PdPb2 (I4/mcm), (101) surface, 9.1 Å film
functional: DFT-PBE
work function φ: 3.89 eV

In3GaGeTe5 (C2), Bi replacing Te (Bi_Te) (site 5 of 5), 1 of 15 replaced
functional: rev-vdW-DF2
remark: doubtful: it includes the strain energy of another functional's geometry
substitution energy E_sub: 0.73 eV

Mg2PBr (P-6m2)
functional: PET-OMAD-S (machine-learned potential)
cell volume per atom: 24.2 Å^3/atom

A15 Cr3Si, Al replacing Si (Al_Si), 1 of 8 replaced
functional: DFT-PBEsol
density of electronic states g(E) within roughly 0.4 eV on either side of the Fermi level: 0.672 states/eV per atom

Ti3SiO8 (P-4m2), N replacing O (N_O) (next to 2 Ti), 1 of 16 replaced
functional: DFT-PBE
net spin magnetization integrated over the cell: 1 μ_B
maximum local spin moment: 0.273 μ_B

ReSTe (F-43m), (001) facet, thickness t = 5.0 Å
functional: DFT-PBEsol
average nearest-neighbour interatomic distance: 2.440 Å
slab thickness between the outermost nuclei: 3.315 Å
separation of the closest pair of atoms: 2.293 Å

CeHfO4 (P4/mmm)
functional: DFT-PBEsol
⟨ε∞⟩: 6.669
long-wavelength index of refraction (isotropic average): 2.583

TaNbS8 (P422)
functional: SevenNet-l3i5 (machine-learned potential)
cell volume per atom: 19.2 Å^3/atom

BiSb3Se3Te3 (Cm)
functional: PBE+D3(BJ)
a-axis length: 7.232 Å
lattice parameter b: 4.178 Å
cell length c: 19.57 Å

NaMoO2 (R-3m)
functional: DFT-PBEsol
formation enthalpy: -1.76 eV atom⁻¹

B4AlSb2As3 (Imm2)
functional: PET-OMAD-S (machine-learned potential)
bulk modulus B: 100 GPa

SnGe2 (P-3m1), (11-20) facet, 4.3 Å film with H-terminated surfaces
functional: DFT-PBE
ionization potential: 4.98 eV

NiPt (R-3m), (10-10) surface, 3.9 Å film
functional: DFT-PBEsol
density of electronic states g(E) within roughly 0.2 eV on either side of the Fermi level: 1.806 states/eV per atom
DOS spin polarization near EF: -49.40 %
maximum local spin moment: 0.878 μ_B

Sn2GeSe6 (C2/m)
functional: r2SCAN+D3(BJ)
a-axis length: 13.93 Å
lattice parameter b: 3.754 Å
cell length c: 8.978 Å
density: 5.762 g/cm³
average nearest-neighbour interatomic distance: 2.628 Å
lattice angle β of the conventional cell: 105.8 °

Ba3ZrHf2O9 (P4/mmm), Bi replacing Hf (Bi_Hf), 1 of 4 replaced
functional: DFT-r2SCAN
substitution energy E_sub: 9.05 eV

MoWS4 (Cm), sheet, 1 layer
functional: PBE+D3(BJ)
ionization potential: 5.78 eV